r²SCAN gives Ti2Co (space group I4/mmm) (at p = 4 GPa) a change in cell volume of -2.715 %.
LDA gives CsRbNa2ZrTiO6 (space group Amm2) (remark: doubtful) a harmonic average of the effective mass of holes over crystal directions of 1.610 m_0.
HSE predicts that HfNb2O7 (space group Pa-3) (at p = 4 GPa) has a computed bandgap of 5.6 eV.
HSEsol gives AgCuHgPbTe4 (space group I-4) (with the lattice vectors of AgCuHgGeTe4) a DOS near E_F (about ±0.2 eV) of 0.062 states/eV per atom.